* rhombohedral Mg₃Al₂Se₆ in R3, #146, ion: Mg, by: vacancy, directions: 1: a learned potential (on structures that it relaxed and DFT didn't) Mg vacancy migration barrier along the lowest-energy path (machine-learning potential) 0.85 eV